DFT results

Ni₃Ru₂Ca (P6/mmm) by DFT (r2SCAN) → net magnetic moment 0.8 μB/atom
BiU₂SbTe₂ (P4̄m2), 1/1 superlattice by DFT-PBEsol → net magnetic moment 0.9 μB/atom
CoOs₃Sc₂ (R3̄m) by DFT (LDA) → net magnetic moment 0.0 μB/atom
Pd2Pt2NiCu3 (P4/mmm), 2 + 2 superlattice by hybrid DFT (HSE06) → net magnetic moment 0.2 μB/atom
PtFe₆Mn (Pmm2) by DFT-PBEsol → net magnetic moment 2.1 μB/atom
Ta2Nb2Mn3Fe (Pmm2), 4 + 4 superlattice by DFT-PBEsol (remark: doubtful: differences from other cells or methods may come from unequal k-meshes, smearings or other settings) → net magnetic moment 0.1 μB/atom
Pb₂Co₃Ba (P6/mmm) by DFT-PBEsol (remark: doubtful) → net magnetic moment 0.1 μB/atom
CuPdPtCo₂Si (Pmm2), 1/1 superlattice by DFT (r2SCAN) → net magnetic moment 0.5 μB/atom
GaPtCoMn (F4̄3m) by DFT (r2SCAN) → net magnetic moment 1.3 μB/atom
CdCoNd₂Mg (P4/mmm) by MVS (remark: doubtful) → net magnetic moment 1.4 μB/atom
AgCuPd₄Fe₂ (P4/mmm), 1/1 superlattice by v2-sregTM → net magnetic moment 0.9 μB/atom
Ga₄Co₃Mn (P4/mmm) by DFT (LDA) → net magnetic moment 0.2 μB/atom
Ni₄Pt₂FeMn (P4̄m2), 1/1 superlattice by DFT-PBEsol → net magnetic moment 1.0 μB/atom
PtNi₃ (I4/mmm) by DFT (LDA) → net magnetic moment 0.5 μB/atom; vs experimental value: Ni0.75Pt0.25 (alloy): saturation moment per atom 0.44 μB
MnCrAs₂ (Pmn2₁) by HSE12 → net magnetic moment 1.6 μB/atom
Fe₃W (Cmcm) by DFT-PBEsol → net magnetic moment 1.3 μB/atom